When the cleavage of the Ti–O bond by HF in water for the Ti(OH)3-OTi(OH)3 cluster model of TiO2 (explicit solvation by 6 further H2O, 1 mol dm⁻³ etchant, mechanism in which the metal first coordinates the new ligand) is calculated with ωB97M-V/SMD//B3LYP-D4 (remark: this method missed its lab check; the metal has fewer neighbors than in many solids, so may react far more easily than its film; the metal may hold too few waters; ωB97M-V's barriers on metals are below measured ones; forms with a further bridge, which can be much lower, were left out), the contribution of the gas-phase electronic energy to Δ‡G at T = 25 °C is 113.8 kJ mol⁻¹, the solvation contribution to the Gibbs free energy of activation (implicit solvent, 25 °C) is -84.9 kJ mol⁻¹, the ΔZPE term of the free-energy barrier ΔG‡ at 25 °C is 6.3 kJ mol⁻¹, the thermal correction to ΔH‡ at 25 °C (ZPE not included) is -2.7 kJ mol⁻¹ and the contribution of the entropy of activation to ΔG‡ at 25 °C (−TΔS‡) is 6.1 kJ mol⁻¹. We ran DFT-r2SCAN on Sn on the Hf site neighboring the Cu interstitial in monoclinic hafnium(IV) oxide in P21/c (q = +1) (remark: such values missed their lab check, which had only other elements) and found that its initial-state Hf 4f core-level binding energy shift relative to the pristine crystal for an atom 3.0 Å from the defect center is 0.19 eV, its initial-state Hf 4f core-level binding energy shift relative to the pristine crystal for an atom 3.1 Å from the defect center is 0.11 eV, its initial-state Hf 4f core-level binding energy shift relative to the pristine crystal for an atom 3.3 Å from the defect center is 0.25 eV and its initial-state Hf 4f core-level binding energy shift relative to the pristine crystal for an atom 3.7 Å from the defect center is 0.29 eV. When a Ga atom (neighbours O at 1.82, 1.85 and 1.86 Å; H at 1.67 Å; nearest metal Zn at 2.94 Å; 1.67 Å from the defect) at an O vacancy holding one H (charge -1; as H on metal; the missing O was bonded to 1 Ga and 3 Zn; nearest metals Ga at 1.8 Å, Zn at 1.9 Å, Zn at 2.5 Å, Zn at 2.9 Å and Zn at 3.3 Å) in a-In–Ga–Zn–O with cation ratio In:Ga:Zn = 2:1:3 is calculated with LAK on r2SCAN geometries (remark: such values missed their lab check; a learned potential made the glass; it may ionize in a larger cell; metals trap two of the electrons, and in HSE06 such forms are almost never as stable as charge +1; the sign means little, as η is near 1), the ⁷¹Ga quadrupolar coupling constant C_Q is -15.3 MHz and the electric field gradient asymmetry parameter is 0.93. When AlMe2(OiPr) adsorbed on bare Cu2O(111) (coverage 0.81 per nm², reacted: split into AlC4H10O (on Cu and O) and CH3 (on O), 1 Al-C bond opened) is calculated with r2SCAN+rVV10 (remark: not checked against measurements; counts from the monomer, though the vapour can be largely dimers; other products may be lower), the energy of reactive adsorption from the gas phase, negative for exothermic adsorption is -3.72 eV. We ran rev-vdW-DF2 on the reaction HCOOH* → HCOO* + H* on Ru(0001) precovered with 2.5 acac per nm² (1.59 nm² cell, acac: acetylacetonate) (remark: this method missed its lab check on clean surfaces' barriers) and found that its energy barrier for the surface reaction from the adsorbed initial state is 0.36 eV and its ETS − E(separately adsorbed products) is 1.64 eV. When the aqueous conversion of [Cd(C2H8N2)2(H2O)2]²⁺ (distorted octahedral, singlet, ligand bound by 4 amine N) to [Cd(C2H8N2)2(H2O)]²⁺ (trigonal bipyramidal, singlet, ligand bound by 4 amine N) (balanced by liquid water; ligand, in any protonation state: ethylenediamine) is calculated with PBE0-D3(BJ)/SMD//B3LYP-D4 with no outer waters (remark: not checked against measurements), the standard Gibbs free energy change at 25 °C is -2.2 kJ mol⁻¹. We ran optB88-vdW//rev-vdW-DF2 on MoCl4* + Si* → MoCl3* + SiCl* on Mo(321) (5.4 Si/nm² precoverage) (in-plane cell area 1.11 nm²) (remark: the same calculation in rev-vdW-DF2 missed its lab check on clean surfaces' barriers) and found that its ΔETS relative to the clean surface (gas-phase reference for both) is 2.15 eV. When the cleavage of one I atom from adsorbed SiH2I to form SiH2* and I* on the Sc/Si termination of ScSi(010) (axes chosen so that c < a < b) is calculated with rev-vdW-DF2 (remark: not checked against measurements; a bond is so stretched that an adsorbate may be little more than its pieces), the ΔE of reaction with adsorbates at infinite separation is -0.73 eV.